Computed values

Crystal & System & Method & max ∠(Br–Ti–Cp) [°] \\
\hline
gaseous TiCpBr3 & name: tribromo(cyclopentadienyl)titanium & ωB97X-D3(BJ) & 116 \\